First-principles data

Crystal, Symmetry, Case, Theory, Remark, Result, experiment
Hf2Zr4B3C, C2, -, DFT-PBEsol, doubtful: it relaxed to a cell whose proportions differ from the given one's by over 8%, vL (polycrystal) 5.691 km/s; transverse elastic wave velocity in the polycrystal 3.245 km/s; elastic-constant Debye temperature TD 425.3 K, -
La2Ta3NbIr4, C222, -, DFT (r2SCAN), -, average DOS within approximately ±0.4 eV of the Fermi level 0.586 states/eV per atom; maximum zone-centre vibrational frequency of the computational cell 243.6 cm⁻¹; energy relative to the composition-weighted average of LaTa2Ir2 and LaNb2Ir2 in their I4/mmm forms 0.611 meV/atom, -
Ga2NP, P3m1, +2.4% (10-10) biaxial strain, WC, -, calculated band gap 0.00 eV, -
Co2HfV, P4/mmm, -, hybrid DFT (HSE06), -, magnetic moment per atom 0.81 μB per atom, -
BaCdS2O8, R-3, -, r²SCAN+D4, -, cell volume per atom 13.4 Å³/atom, -
YAu5, P6/mmm, same cell size and shape as YZn5, TM, -, average DOS within approximately ±0.2 eV of the Fermi level 0.583 states/eV per atom, -
RuCuAl4, R-3m, -, PET-MAD-S 1.6 (machine-learned potential), -, Hill shear modulus 42.75 GPa; Hill Young's modulus EH 113.9 GPa; elastic constant C11 174.3 GPa; elastic constant C12 89.58 GPa; elastic constant C13 78.10 GPa; elastic constant C33 180.7 GPa, -
SrIn2O4, Pnma, -, DFT (r2SCAN), -, lowest zone-centre optic mode frequency (negative when imaginary) 71.25 cm⁻¹; direction-averaged optical dielectric constant 4.184; zero-frequency electronic refractive index (directional average) 2.045, -
Rb2Li2CaZnSe4, C222, +1.12% shear strain between [010] and [001], GLLB-SC, -, calculated lowest direct bandgap 4.401 eV, -
Ru2Cu, I4/mmm, same cell size and shape as Ru2Pt, DFT-PBEsol, -, basal-plane resistivity scaling figure of merit (ρ0λ) 4.905 10⁻¹⁶ Ω m²; c-axis resistivity scaling figure of merit (ρ0λ) 9.889 10⁻¹⁶ Ω m², -
CaGeTe2, R-3m, -, TASK, -, calculated band gap 2.02 eV, -
Ra2Fe4AsP3, Amm2, -, PET-MAD-S 1.6 (machine-learned potential), -, lowest zone-centre optic mode frequency (negative when imaginary) 63.91 cm⁻¹, -
V2MoCu, P4/nmm, -, MACE-MPA-0 (machine-learned potential), -, ΔEf -0.01 eV per atom, -
ZnMoN2, P63mc, "(10-10)-plane biaxial strain: +3%, cell clamped out of plane", hybrid DFT (HSE06), -, "strain energy 37.16 meV/atom; average in-plane normal stress (+ tensile, − compressive) 17.67 GPa", -
Ga2Al2PSb3, R3m, -, DFT (LDA), -, ΔEf -0.19 eV per atom, -
Cs2Rb2BeAsP, R3m, -, r²SCAN+D4, -, electron band mass 0.31 m0, -
RhGa2, I4/mcm, -, DFT-PBEsol, -, elastic constant C44 61.11 GPa; ν_VRH 0.337, -
GeO2, I41/amd, -, HSE06+BSE, -, RI at 589 nm (incl. excitons) 1.934, "GeO2 (quartz, P3121): refractive index = 1.735"
VSnS2Te2, P3m1, -, HISS, -, calculated band gap 0.00 eV, -
LaLuIr4B4N2, Cmmm, -, PET-MAD-S 1.6 (machine-learned potential), -, ΔEf -1.02 eV per atom, -
K3TaSe3S, Cm, -, r²SCAN+D3(BJ), -, cell volume per atom 31.7 Å³/atom, -
GaCl2Br, C2/m, P = 3 GPa, HSE06+D3, -, calculated band gap 5.08 eV, -
CsYIn2I2Br4, P1, -, DFT (r2SCAN), doubtful: the cell and its end members may not have kept one structure, energy relative to the composition-weighted average of CsYIn2Br6 and CsYIn2I6 in their R3 forms -9.472 meV/atom, -
Ca4CdTe5, I4/mmm, -, DFT-PBEsol, -, elastic-constant Debye temperature TD 236.0 K, -